| compound | symmetry | case | theory | remark | result |
|---|---|---|---|---|---|
| gas-phase dissociation TiCpMe2 → TiCpMe + CH3 | - | - | r2SCAN-D4//ωB97X-D3(BJ) | not checked against measurements | BDE(0 K) 2.43 eV |
| substitutional Sn on the Al site at the 180° domain wall lying in the (10-10) plane of wurtzite AlN | - | zigzag inversion domain wall IDB*, defect charge +1, one defect in every 93 Å² of wall plane, wall held planar throughout its motion | r2SCAN+rVV10 | not checked against measurements | energy barrier for moving the defect-free domain wall over the same wall area 3.109 eV |
| vacant Ge site near the interface between a pseudomorphic Si0.75Ge0.25 layer and its Si(001) substrate | - | 2.1 Å into the Si0.75Ge0.25 from interface 1, site bonded to 4 Si | r2SCAN | one site in one model; a nearby site is lower; a lower state of another sort isn't counted; the same calculation in HSE06 missed its lab check | U_eff = E(q+1) + E(q−1) − 2E(q) at q = +1 0.07 eV; U_eff = E(q+1) + E(q−1) − 2E(q) at q = 0 0.47 eV; U_eff = E(q+1) + E(q−1) − 2E(q) at q = -1 0.06 eV |
| isolated Rh⁰–Ag⁰ atom pair | - | lowest-lying state found, measured from the free-atom dissociation limit | scalar-relativistic Hartree-Fock | not checked against measurements | pair interaction energy at an interatomic distance of 2.4 Å 0.081 eV |
| α-cristobalite SiO2(101) with 4.9 single silanols per nm² | - | etch step (*O)3SiF + H2O(g) + H2O(g) → (*O)2SiF(OH) + *OH + H2O(g) (H2O breaking the Si-O back bond, with a second H2O as the proton's relay), 1.63 nm² cell | HSE06-D3(BJ)//r2SCAN+rVV10 | - | lowest unoccupied energy level of the slab relative to vacuum after the reaction step and removal of any gaseous product -1.36 eV |
| otherwise H-passivated Si(001)-(2×1) surface | - | band of the Ge-H stretch of GeH2 bonded to two Si (the lower in wavenumber of 2 such; one mode per cell) at the reacting site before the step Cl* + H* → HCl(g) (with one atom from each of two neighbouring top atoms that aren't dimerised (SiH-Cl and GeH-H); each site atom also has an outer H), supercell cross-section 2.4 nm² | PBEsol | - | mean bond length ⟨r⟩ of the stretching bonds 1.548 angstrom |
| bare Cu(111) | - | reaction Hf(OtBu)4 → C16H35HfO4* + H* (by C-H scission; Hf(OtBu)4 = tetrakis(tert-butoxo)hafnium) at a full inhibitor layer of butanethiol (bound by BuSH → C4H9S* + ½ H2; 6.1 per nm²), less one molecule per cell,, 1.48 nm² cell | optB88-vdW//r2SCAN+rVV10 | not checked against measurements; a surface atom is drawn up, over an unknown barrier; an unconfirmed saddle | energy of the transition state with respect to the separated reactants 1.24 eV; barrier height measured from the adsorbed state 2.47 eV; change in transition-state energy on inhibition, inhibited minus uninhibited, most favourable site on each surface 1.09 eV |
| Al1 Os1 | No. 221 | interstitial nitrogen (N_i), N incorporated from NH3 with loss of H2, at its preferred site coordinated to 2 Al and 4 Os | r2SCAN | not checked against measurements | solution energy without ZPE correction 2.02 eV; solution energy E_sol including zero-point energy 1.61 eV |
| Si–N bond cleavage in Si(NH2)(OH)2-N(SiH3)2 (silicon nitride cluster model) via acid hydrolysis with aqueous H3O⁺ | - | 3 additional explicit water molecules, 1 M etchant, associative mechanism | ωB97M-V/SMD//B3LYP-D4 | this method missed its lab check; ωB97M-V's Si-N barriers are far below those from measured etch rates | ΔE‡_elec(gas) contribution to ΔG‡ (25 °C) 77.0 kJ mol⁻¹; contribution of implicit solvation to the free energy of activation at 25 °C -46.0 kJ mol⁻¹; vibrational zero-point term in the activation Gibbs energy at T = 25 °C -2.2 kJ mol⁻¹; thermal enthalpy component of the free energy barrier at 25 °C -4.9 kJ mol⁻¹; entropic contribution (−TΔS‡) to the Gibbs free energy of activation at 25 °C 12.2 kJ mol⁻¹ |
| on Ir(211), the step SiH3OC(CH3)(CHC(CH3)(O))(a) → acac(a) + SiH3(a) | - | acac: acetylacetonate | r2SCAN+rVV10//rev-vdW-DF2 | the same calculation in rev-vdW-DF2 missed its lab check; the path may rise further; the barrier may be far too high, as the path may not begin at the reactant's lowest pose; it probably has a faster way to split; only an estimate, as no saddle converged; a reactant or product has no intact minimum; further bonds break past the saddle | Ea,app (from the gas-phase reactant) -2.98 eV |
| amorphous HfO2 on monolayer WSe2 | - | O atom (bonded to 2 Hf at 1.93 to 1.99 Å with an angle of 109°; 0.0 Å from the defect's centre; 1.5 Å into the amorphous HfO2 from the interface) at an O dangling bond (backed by two Hf) (charge -1; 1.5 Å into the amorphous HfO2 from the interface) in a stack | PBEsol ΔSCF on HSE06+D3(BJ) geometries | atoms' shifts narrowly missed their lab check; one small model of the interface | O 1s binding energy shift relative to the average inside the defect-free amorphous HfO2 -1.12 eV; O 1s binding energy shift due to initial-state effects, relative to the line averaged over the interior of the amorphous HfO2 before the defect is introduced -1.08 eV; final-state term in ΔEB(O 1s), taking the interior mean of the defect-free amorphous HfO2 as zero -0.04 eV |
| Br5 Ta1 | No. 62 | - | rev-vdW-DF2 | not checked against measurements | Gibbs formation energy at 200 °C under 1 bar Br2, from solid Ta, harmonic phonons -0.856 eV per atom; Gibbs formation energy at 300 °C under 1 bar Br2, from solid Ta, harmonic phonons -0.793 eV per atom; Gibbs formation energy at 400 °C under 1 bar Br2, from solid Ta, harmonic phonons -0.731 eV per atom |
| CHCHCHC(CH)CHC(ads) on CN-precovered Ru(0001) with a CN areal density of 2.0 × 10^14 cm⁻² | - | cell cross-section 1.02 nm^2 | RPBE//rev-vdW-DF2 | the same calculation in rev-vdW-DF2 missed its lab check on clean surfaces | formation energy (reference species: CH4(g), H2(g)) 8.87 eV; coverage-induced change in adsorption energy from the clean surface (positive if weaker) 0.21 eV |
| CH3CHCH(ads) on Mo3Si(110) with Si termination | - | - | optB88-vdW//rev-vdW-DF2 | the same calculation in rev-vdW-DF2 missed its lab check | formation energy (reference species: CH4(g), H2(g)) 2.23 eV |
| gas-phase dissociation Ir(EtCp)(C2H4)2 → Ir(C2H4)2 + EtCp | - | - | B2GP-PLYP-D3(BJ)//ωB97X-D3(BJ) | not checked against measurements | BDE(0 K) 4.11 eV |
| Na1 Sb1 Zn1 | No. 129 | geometry optimized at the r²SCAN level | PBEsol + Boltzmann transport with a constant relaxation time | the same calculation in r2SCAN missed its lab check on Hall coefficients for a constant mean free path; it has a gap, or nearly one, in some functional, so may be no metal; so anisotropic that a polycrystal's value can lie far from the mean | normal Hall coefficient at 295 K (low field along a, negative for n-type conduction) 76.6 ×10⁻¹⁰ m³/C; low-field ordinary Hall coefficient RH at 295 K for B ∥ c -41.8 ×10⁻¹⁰ m³/C; direction-averaged ordinary low-field Hall coefficient RH at 295 K (negative for electrons) 37.1 ×10⁻¹⁰ m³/C |
| adsorbate-free Ta (110) facet | - | S atom (in C2H5S; bonded to C, and to 4 Ta of the surface) of reacted EtSH (split into C2H5S (on Ta) and H (on Ta)), adsorption density 0.81 nm⁻² | PBEsol ΔSCF on r2SCAN+rVV10 geometries | not checked against measurements; other products may be lower | core-level S 2p3/2 binding-energy shift (relative to S bonded to H and C in gaseous EtSH, after adding the adsorbate-free surface's work function) -1.19 eV |
| formation of the POCl2⁺/Cl⁻ ion pair in electron collisions with free POCl3 molecules | - | - | r2SCAN-D4//ωB97X-D3(BJ) | not checked against measurements | thermodynamic threshold energy at 0 K 8.97 eV |
| ferroelectric LiTaO3 | No. 161 | interstitial aluminum (Al_i), optimal growth conditions for doping, Al at -1.71 eV on a chemical-potential scale where the pure element is 0 | r2SCAN with HSE06 band edges | a lower state may be missing; the guest may have taken a host atom's site; not checked against measurements | formation energy in the +3 charge state with the Fermi level at the valence band maximum -11.27 eV; energy of defect formation with the Fermi level at the gap centre -3.12 eV |
| gas-phase dissociative electron attachment e⁻ + AlMe(NEt2) → AlMe + NEt2⁻ | - | - | PBE0-D3(BJ)//ωB97X-D3(BJ) | not checked against measurements | thermodynamic threshold energy at 0 K 1.77 eV |
| the aqueous cleavage of the Si-N bond of Si(NH2)3-N(SiH3)2 (a cluster model of silicon nitride) by HCl | - | 3 further explicit waters, etchant at 1 mol/L, its parts already together, direct path with no adduct | ωB97M-V/SMD//B3LYP-D4 | this method missed its lab check | ΔEel(separated reactants → reactant complex) -84.0 kJ mol⁻¹; electronic energy of the transition state relative to the separated reactants (Si-Cl forms and Si-N breaks) 2.0 kJ/mol; electronic energy change from the isolated reactants to the product complex -99.8 kJ mol⁻¹ |
| *Al(CH3)3 decomposition to *Al(CH3)2 + *CH3 over the Al-terminated (100) facet of RuAl already covered by 22.3 Ru adatoms per nm² | - | cell cross-section 1.07 nm^2 | harmonic transition-state theory on rev-vdW-DF2 | this method missed its lab check on clean surfaces' barriers; the program warned about an electronic state; the layer is metastable; no saddle was found on the path; may be too fast, as any rise to the separated fragments isn't counted | log10 of the reactive sticking probability at 300 °C 0.0 |
| isolated Lu⁰–Os⁰ atom pair | - | lowest-lying state found, measured from the free-atom dissociation limit | scalar-relativistic r2SCAN | not checked against measurements | pair interaction energy at an interatomic distance of 1 Å 258.7 eV |
| a-Ga-Zn-O (cation ratio Ga:Zn = 1:2) | - | Zn atom (neighbours O at 1.94, 1.95 and 2.01 Å; nearest metal Zn at 2.90 Å; 3.78 Å from the defect) at an O vacancy holding one H (charge 0; as H on metal; the missing O was bonded to 1 Ga and 3 Zn; nearest metals Zn at 1.7 Å, Zn at 1.9 Å, Zn at 2.3 Å, Ga at 2.7 Å and Zn at 3.3 Å) | HSE06 on r2SCAN geometries | not checked against measurements; a learned potential made the glass; the isotropic part lacks core polarization; this form is never the stable one in HSE06 | ⁶⁷Zn Fermi contact coupling constant 120 MHz; zinc-67 principal hyperfine parameter A of smallest magnitude 114 MHz; ⁶⁷Zn hyperfine principal value (intermediate in magnitude) 116 MHz; principal value of A(⁶⁷Zn) with the largest magnitude 131 MHz |